## 4H-carborundum, complex of a P substitutional on Si and a vanadium substitutional on Si, 4H polytype, charge 0, spin 1, on the quasi-cubic site of Si and the quasi-cubic site of Si, about C1 symmetry, nucleus: Si with 4 C at 1.84 to 1.90 Å, 3.09 Å from the atom with the most spin, mean of 2 alike
PBEsol on HSE06 geometries results
remark: the isotropic part lacks core polarization
²⁹Si Fermi contact term: -22.9 MHz
anisotropic ²⁹Si hyperfine constant b (A∥ = a + 2b): -0.89 MHz

## Si (elemental silicon), Rh(i), charge +1, spin 1, about Td symmetry, nucleus: Si with 4 Si at 2.33 to 2.35 Å, 4.82 Å from the atom with the most spin, mean of 4 alike
PBEsol on HSE06 geometries results
remark: not a gapped ground state in this method; the isotropic part lacks core polarization
²⁹Si Fermi contact term: 1.72 MHz
anisotropic ²⁹Si hyperfine constant b (A∥ = a + 2b): 0.06 MHz

## β-trisilicon tetranitride, (Hf(Si)–Si(N)) defect complex, charge -2, spin 1/2, on the N site with 3 Si at a mean 1.74 Å, about C1 symmetry, nucleus: Si with 4 N at 1.70 to 1.75 Å, 5.11 Å from the atom with the most spin
r2SCAN on HSE06 geometries results
remark: the isotropic part lacks core polarization
²⁹Si Fermi contact term: -7.21 MHz
anisotropic ²⁹Si hyperfine constant b (A∥ = a + 2b): -1.12 MHz

## HfSiO4 [I41/amd], F on O's site next to P on Si's site, charge -1, spin 1/2, about C1 symmetry, nucleus: Si with 4 O at 1.66 to 1.74 Å and 1 P at 2.45 Å, 2.45 Å from the atom with the most spin
r2SCAN on HSE06 geometries results
remark: this charge is never the stable one; the isotropic part lacks core polarization
²⁹Si Fermi contact term: -36.2 MHz
anisotropic ²⁹Si hyperfine constant b (A∥ = a + 2b): -4.08 MHz